DFT-r2SCAN gives Y10OsAl3 [P6_3/mmc] a total magnetic moment per atom of 0.0 μ_B/atom.

r2SCAN+rVV10, from the elastic constants gives Hg5TeSe4 [P3m1] a polycrystalline longitudinal sound velocity of 2.87 km/s, a shear-wave speed in the polycrystal of 1.21 km/s and a Debye temperature θ_D calculated from elastic constants of 130 K.

DD-r2SCANH with spin-orbit coupling predicts that Mg2Zn3SeS4 [Imm2] has a DD-r2SCANH minimum direct gap minus fundamental gap of 0.00 eV.

r2SCAN+rVV10 gives BiSbTe2S [R3m] a D_calc of 6.63 g/cc, a decomposition energy ΔE_d (compound minus competing phases) of 5 meV per atom and a cohesive energy (E_coh) of 2.95 eV/atom.

RPA, on RPBE's structures gives the (100) surface plane of NiRh2InB [P4/mmm] (sites: 2) an E_ads(H) from the RPA of -0.47 eV, an adsorption energy of CO in the random phase approximation of -1.34 eV and a RPA relative adsorption energy E_ad(H) − E_ad(CO) of 0.87 eV.

DFT-r2SCAN predicts that the (131) surface plane of V5C2 [C2/m] has a surface energy γ of 3.0 J/m².

DFT-PBEsol gives Ag40Au15Al [P1] a total magnetic moment per atom of 0.0 μ_B/atom.

the study of adsorption in HSE06+D4 (starting from r2SCAN's structures) gives the (101) surface plane of melilite-type Ba2MnGe2O7 a HSE06-D4 adsorption energy of CO of -0.49 eV, a HSE06-D4 adsorption energy of H2O of -1.12 eV and a CO adsorption energy minus H2O adsorption energy using HSE06 with Grimme's D4 dispersion correction of 0.62 eV.